At the scalar-relativistic LDA level, a pair of neutral C and Xe atoms in vacuum (lowest electronic state found, relative to the separated-atom limit) (remark: not checked against measurements) shows a pair interaction energy at an interatomic distance of 1 Å of 68.98 eV, a pair interaction energy at an interatomic distance of 1.1 Å of 44.42 eV, a pair interaction energy at an interatomic distance of 1.2 Å of 28.12 eV, a pair interaction energy at an interatomic distance of 1.3 Å of 17.52 eV, a pair interaction energy at an interatomic distance of 1.4 Å of 10.72 eV and a pair interaction energy at an interatomic distance of 1.5 Å of 6.375 eV. According to scalar-relativistic Hartree-Fock, an isolated pair of neutral Mn and Ga atoms (lowest electronic state found, relative to the separate atoms) (remark: not checked against measurements) has a pair interaction energy at an interatomic distance of 0.6 Å of 666.0 eV, a pair interaction energy at an interatomic distance of 0.7 Å of 394.2 eV, a pair interaction energy at an interatomic distance of 0.8 Å of 248.3 eV, a pair interaction energy at an interatomic distance of 0.9 Å of 160.2 eV, a pair interaction energy at an interatomic distance of 1 Å of 103.1 eV and a pair interaction energy at an interatomic distance of 1.1 Å of 67.95 eV. According to scalar-relativistic PBE0, a pair of neutral P and W atoms in vacuum (lowest electronic state found, relative to the separated-atom limit) (remark: not checked against measurements; lacks spin-orbit coupling, which matters here) has a pair interaction energy at an interatomic distance of 0.9 Å of 192.9 eV, a pair interaction energy at an interatomic distance of 1 Å of 121.0 eV, a pair interaction energy at an interatomic distance of 1.1 Å of 76.65 eV, a pair interaction energy at an interatomic distance of 1.2 Å of 48.92 eV, a pair interaction energy at an interatomic distance of 1.3 Å of 30.52 eV and a pair interaction energy at an interatomic distance of 1.4 Å of 18.33 eV. At the scalar-relativistic ωB97M-V level, an isolated pair of neutral Co and Sb atoms (lowest electronic state found, relative to the separate atoms) (remark: not checked against measurements) shows a pair interaction energy at an interatomic distance of 0.7 Å of 644.9 eV, a pair interaction energy at an interatomic distance of 0.8 Å of 396.7 eV, a pair interaction energy at an interatomic distance of 0.9 Å of 250.9 eV, a pair interaction energy at an interatomic distance of 1 Å of 160.1 eV, a pair interaction energy at an interatomic distance of 1.1 Å of 100.9 eV and a pair interaction energy at an interatomic distance of 1.2 Å of 63.82 eV. At the scalar-relativistic MP2 level, a pair of neutral Kr and Re atoms in vacuum (lowest electronic state found, relative to the separated-atom limit) (remark: not checked against measurements; lacks spin-orbit coupling, which matters here) shows a pair interaction energy at an interatomic distance of 3 Å of 0.266 eV, a pair interaction energy at an interatomic distance of 3.25 Å of 0.110 eV, a pair interaction energy at an interatomic distance of 3.5 Å of 0.028 eV and a pair interaction energy at an interatomic distance of 3.75 Å of -0.012 eV. According to scalar-relativistic CCSD(T), a pair of neutral V and Ir atoms in vacuum (lowest electronic state found, relative to the separated-atom limit) (remark: not checked against measurements) has a pair interaction energy at an interatomic distance of 0.9 Å of 225.1 eV. At the scalar-relativistic CCSD(T) level, a pair of neutral Cd and Xe atoms in vacuum (lowest electronic state found, relative to the separated-atom limit) (remark: not checked against measurements) shows a pair interaction energy at an interatomic distance of 1.5 Å of 40.22 eV, a pair interaction energy at an interatomic distance of 1.6 Å of 28.28 eV, a pair interaction energy at an interatomic distance of 1.8 Å of 14.44 eV, a pair interaction energy at an interatomic distance of 2 Å of 7.658 eV, a pair interaction energy at an interatomic distance of 2.2 Å of 4.214 eV and a pair interaction energy at an interatomic distance of 2.4 Å of 2.391 eV. At the scalar-relativistic LDA level, a pair of neutral O and Re atoms in vacuum (lowest electronic state found, relative to the separated-atom limit) (remark: not checked against measurements) shows a pair interaction energy at an interatomic distance of 0.5 Å of 875.4 eV, a pair interaction energy at an interatomic distance of 0.6 Å of 473.5 eV and a pair interaction energy at an interatomic distance of 0.7 Å of 258.5 eV. According to scalar-relativistic r2SCAN, a pair of neutral Ga and Zr atoms in vacuum (lowest electronic state found, relative to the separated-atom limit) (remark: not checked against measurements; r2SCAN's free Zr atom has a configuration that isn't the lowest in CCSD(T)) has a pair interaction energy at an interatomic distance of 1 Å of 139.9 eV, a pair interaction energy at an interatomic distance of 1.1 Å of 91.22 eV, a pair interaction energy at an interatomic distance of 1.2 Å of 59.70 eV, a pair interaction energy at an interatomic distance of 1.3 Å of 39.15 eV, a pair interaction energy at an interatomic distance of 1.4 Å of 25.72 eV and a pair interaction energy at an interatomic distance of 1.5 Å of 16.89 eV. At the scalar-relativistic LDA level, a pair of neutral Mg and Te atoms in vacuum (lowest electronic state found, relative to the separated-atom limit) (remark: not checked against measurements) shows a pair interaction energy at an interatomic distance of 1.2 Å of 44.83 eV, a pair interaction energy at an interatomic distance of 1.3 Å of 30.34 eV, a pair interaction energy at an interatomic distance of 1.4 Å of 20.55 eV, a pair interaction energy at an interatomic distance of 1.5 Å of 13.68 eV, a pair interaction energy at an interatomic distance of 1.6 Å of 8.725 eV and a pair interaction energy at an interatomic distance of 1.8 Å of 2.538 eV. According to scalar-relativistic Hartree-Fock, an isolated pair of neutral B and Co atoms (lowest electronic state found, relative to the separate atoms) (remark: not checked against measurements) has a pair interaction energy at an interatomic distance of 1.4 Å of 3.618 eV. According to scalar-relativistic Hartree-Fock, an isolated pair of neutral He and Si atoms (lowest electronic state found, relative to the separate atoms) (remark: not checked against measurements) has a pair interaction energy at an interatomic distance of 0.6 Å of 67.21 eV, a pair interaction energy at an interatomic distance of 0.7 Å of 39.95 eV, a pair interaction energy at an interatomic distance of 0.8 Å of 23.96 eV, a pair interaction energy at an interatomic distance of 0.9 Å of 14.56 eV, a pair interaction energy at an interatomic distance of 1 Å of 9.016 eV and a pair interaction energy at an interatomic distance of 1.1 Å of 5.733 eV. According to scalar-relativistic CCSD(T), a pair of neutral Cl and Ba atoms in vacuum (lowest electronic state found, relative to the separated-atom limit) (remark: not checked against measurements) has a pair interaction energy at an interatomic distance of 1.5 Å of 26.59 eV, a pair interaction energy at an interatomic distance of 1.6 Å of 17.48 eV, a pair interaction energy at an interatomic distance of 1.8 Å of 6.287 eV, a pair interaction energy at an interatomic distance of 2 Å of 0.454 eV and a pair interaction energy at an interatomic distance of 2.2 Å of -2.500 eV. At the scalar-relativistic LDA level, a pair of neutral Ne and Cs atoms in vacuum (lowest electronic state found, relative to the separated-atom limit) (remark: not checked against measurements) shows a pair interaction energy at an interatomic distance of 3.25 Å of -0.021 eV. At the scalar-relativistic Hartree-Fock level, an isolated pair of neutral H and Pb atoms (lowest electronic state found, relative to the separate atoms) (remark: not checked against measurements) shows a pair interaction energy at an interatomic distance of 0.07 Å of 8794.0 eV, a pair interaction energy at an interatomic distance of 0.1 Å of 5002.0 eV, a pair interaction energy at an interatomic distance of 0.125 Å of 3410.0 eV, a pair interaction energy at an interatomic distance of 0.15 Å of 2428.3 eV, a pair interaction energy at an interatomic distance of 0.2 Å of 1353.0 eV and a pair interaction energy at an interatomic distance of 0.25 Å of 837.7 eV. According to scalar-relativistic CCSD(T), a pair of neutral Fe and Sn atoms in vacuum (lowest electronic state found, relative to the separated-atom limit) (remark: not checked against measurements; less sure, as one determinant describes the pair poorly) has a pair interaction energy at an interatomic distance of 0.9 Å of 244.7 eV, a pair interaction energy at an interatomic distance of 1.2 Å of 67.03 eV, a pair interaction energy at an interatomic distance of 1.3 Å of 43.19 eV, a pair interaction energy at an interatomic distance of 1.5 Å of 17.99 eV and a pair interaction energy at an interatomic distance of 1.8 Å of 3.841 eV. According to scalar-relativistic Hartree-Fock, an isolated pair of neutral Ca and Ti atoms (lowest electronic state found, relative to the separate atoms) (remark: not checked against measurements) has a pair interaction energy at an interatomic distance of 0.5 Å of 912.3 eV, a pair interaction energy at an interatomic distance of 0.6 Å of 542.4 eV, a pair interaction energy at an interatomic distance of 0.7 Å of 325.1 eV, a pair interaction energy at an interatomic distance of 0.8 Å of 197.7 eV, a pair interaction energy at an interatomic distance of 0.9 Å of 127.7 eV and a pair interaction energy at an interatomic distance of 1 Å of 86.97 eV. According to scalar-relativistic Hartree-Fock, a pair of neutral Mg and Hg atoms in vacuum (lowest electronic state found, relative to the separated-atom limit) (remark: not checked against measurements) has a pair interaction energy at an interatomic distance of 0.6 Å of 803.4 eV, a pair interaction energy at an interatomic distance of 0.7 Å of 478.7 eV, a pair interaction energy at an interatomic distance of 0.8 Å of 300.2 eV, a pair interaction energy at an interatomic distance of 0.9 Å of 193.7 eV, a pair interaction energy at an interatomic distance of 1 Å of 125.7 eV and a pair interaction energy at an interatomic distance of 1.1 Å of 82.90 eV. According to scalar-relativistic r2SCAN, a pair of neutral Sc and As atoms in vacuum (lowest electronic state found, relative to the separated-atom limit) (remark: not checked against measurements) has a pair interaction energy at an interatomic distance of 0.6 Å of 676.5 eV, a pair interaction energy at an interatomic distance of 0.7 Å of 408.7 eV, a pair interaction energy at an interatomic distance of 0.8 Å of 261.2 eV, a pair interaction energy at an interatomic distance of 0.9 Å of 169.6 eV, a pair interaction energy at an interatomic distance of 1 Å of 109.8 eV and a pair interaction energy at an interatomic distance of 1.1 Å of 70.82 eV. According to scalar-relativistic Hartree-Fock, an isolated pair of neutral Os and Au atoms (lowest electronic state found, relative to the separate atoms) (remark: not checked against measurements; lacks spin-orbit coupling, which matters here) has a pair interaction energy at an interatomic distance of 1.2 Å of 128.8 eV, a pair interaction energy at an interatomic distance of 1.3 Å of 83.43 eV, a pair interaction energy at an interatomic distance of 1.4 Å of 55.02 eV, a pair interaction energy at an interatomic distance of 1.5 Å of 36.62 eV, a pair interaction energy at an interatomic distance of 1.6 Å of 24.51 eV and a pair interaction energy at an interatomic distance of 1.8 Å of 10.11 eV. At the scalar-relativistic LDA level, a pair of neutral Ti and Kr atoms in vacuum (lowest electronic state found, relative to the separated-atom limit) (remark: not checked against measurements) shows a pair interaction energy at an interatomic distance of 1.2 Å of 56.36 eV, a pair interaction energy at an interatomic distance of 1.3 Å of 37.95 eV, a pair interaction energy at an interatomic distance of 1.4 Å of 25.69 eV, a pair interaction energy at an interatomic distance of 1.5 Å of 17.32 eV, a pair interaction energy at an interatomic distance of 1.6 Å of 11.54 eV and a pair interaction energy at an interatomic distance of 1.8 Å of 4.923 eV. According to scalar-relativistic CCSD(T), an isolated pair of neutral Ar and Lu atoms (lowest electronic state found, relative to the separate atoms) (remark: not checked against measurements; less sure, as one determinant describes the pair poorly) has a pair interaction energy at an interatomic distance of 3 Å of 0.254 eV, a pair interaction energy at an interatomic distance of 3.25 Å of 0.142 eV and a pair interaction energy at an interatomic distance of 3.5 Å of 0.079 eV. According to scalar-relativistic MP2, a pair of neutral O and Cs atoms in vacuum (lowest electronic state found, relative to the separated-atom limit) (remark: not checked against measurements) has a pair interaction energy at an interatomic distance of 1.8 Å of -1.670 eV and a pair interaction energy at an interatomic distance of 2 Å of -2.688 eV. At the scalar-relativistic Hartree-Fock level, a pair of neutral Se and Ag atoms in vacuum (lowest electronic state found, relative to the separated-atom limit) (remark: not checked against measurements) shows a pair interaction energy at an interatomic distance of 1.3 Å of 45.75 eV, a pair interaction energy at an interatomic distance of 1.4 Å of 29.56 eV, a pair interaction energy at an interatomic distance of 1.5 Å of 19.07 eV, a pair interaction energy at an interatomic distance of 1.6 Å of 12.16 eV, a pair interaction energy at an interatomic distance of 1.8 Å of 4.484 eV and a pair interaction energy at an interatomic distance of 2 Å of 1.034 eV. At the scalar-relativistic CCSD(T) level, a homonuclear pair of neutral boron atoms in isolation (lowest electronic state found, relative to the separated-atom limit) (remark: not checked against measurements) shows a pair interaction energy at an interatomic distance of 0.05 Å of 5359.0 eV, a pair interaction energy at an interatomic distance of 0.07 Å of 3456.7 eV, a pair interaction energy at an interatomic distance of 0.1 Å of 2109.5 eV, a pair interaction energy at an interatomic distance of 0.125 Å of 1518.4 eV, a pair interaction energy at an interatomic distance of 0.15 Å of 1141.1 eV and a pair interaction energy at an interatomic distance of 0.2 Å of 693.0 eV. According to scalar-relativistic Hartree-Fock, a pair of neutral Mo and Hg atoms in vacuum (lowest electronic state found, relative to the separated-atom limit) (remark: not checked against measurements) has a pair interaction energy at an interatomic distance of 0.9 Å of 443.5 eV, a pair interaction energy at an interatomic distance of 1 Å of 276.9 eV, a pair interaction energy at an interatomic distance of 1.1 Å of 178.0 eV, a pair interaction energy at an interatomic distance of 1.2 Å of 117.6 eV, a pair interaction energy at an interatomic distance of 1.3 Å of 79.76 eV and a pair interaction energy at an interatomic distance of 1.4 Å of 55.51 eV. According to scalar-relativistic ωB97M-V, a homonuclear pair of neutral indium atoms in isolation (lowest electronic state found, relative to the separated-atom limit) (remark: not checked against measurements) has a pair interaction energy at an interatomic distance of 1.4 Å of 49.35 eV, a pair interaction energy at an interatomic distance of 1.5 Å of 32.20 eV, a pair interaction energy at an interatomic distance of 1.6 Å of 21.07 eV, a pair interaction energy at an interatomic distance of 1.8 Å of 8.851 eV, a pair interaction energy at an interatomic distance of 2 Å of 3.335 eV and a pair interaction energy at an interatomic distance of 2.2 Å of 0.801 eV. According to scalar-relativistic CCSD(T), a pair of neutral Mg and Rh atoms in vacuum (lowest electronic state found, relative to the separated-atom limit) (remark: not checked against measurements) has a pair interaction energy at an interatomic distance of 0.2 Å of 9906.4 eV, a pair interaction energy at an interatomic distance of 0.25 Å of 6076.4 eV, a pair interaction energy at an interatomic distance of 0.3 Å of 3972.6 eV, a pair interaction energy at an interatomic distance of 0.35 Å of 2749.6 eV, a pair interaction energy at an interatomic distance of 0.4 Å of 1979.3 eV and a pair interaction energy at an interatomic distance of 0.45 Å of 1431.7 eV. At the scalar-relativistic PBE0 level, a pair of neutral O and Os atoms in vacuum (lowest electronic state found, relative to the separated-atom limit) (remark: not checked against measurements; lacks spin-orbit coupling, which matters here) shows a pair interaction energy at an interatomic distance of 0.8 Å of 145.4 eV, a pair interaction energy at an interatomic distance of 0.9 Å of 79.93 eV, a pair interaction energy at an interatomic distance of 1 Å of 42.74 eV, a pair interaction energy at an interatomic distance of 1.1 Å of 21.01 eV, a pair interaction energy at an interatomic distance of 1.2 Å of 8.260 eV and a pair interaction energy at an interatomic distance of 1.3 Å of 1.010 eV. According to scalar-relativistic PBE0, a pair of neutral Fe and Hf atoms in vacuum (lowest electronic state found, relative to the separated-atom limit) (remark: not checked against measurements; lacks spin-orbit coupling, which matters here) has a pair interaction energy at an interatomic distance of 1.6 Å of 1.508 eV and a pair interaction energy at an interatomic distance of 1.8 Å of -0.545 eV. At the scalar-relativistic PBE0 level, a pair of neutral Li and Pb atoms in vacuum (lowest electronic state found, relative to the separated-atom limit) (remark: not checked against measurements) shows a pair interaction energy at an interatomic distance of 0.4 Å of 796.8 eV, a pair interaction energy at an interatomic distance of 0.45 Å of 577.8 eV, a pair interaction energy at an interatomic distance of 0.5 Å of 429.6 eV and a pair interaction energy at an interatomic distance of 0.6 Å of 253.1 eV. At the scalar-relativistic MP2 level, a pair of neutral Rb and Ru atoms in vacuum (lowest electronic state found, relative to the separated-atom limit) (remark: not checked against measurements) shows a pair interaction energy at an interatomic distance of 1 Å of 189.5 eV, a pair interaction energy at an interatomic distance of 1.1 Å of 118.7 eV, a pair interaction energy at an interatomic distance of 1.2 Å of 74.82 eV, a pair interaction energy at an interatomic distance of 1.3 Å of 47.47 eV, a pair interaction energy at an interatomic distance of 1.4 Å of 30.05 eV and a pair interaction energy at an interatomic distance of 1.5 Å of 18.54 eV.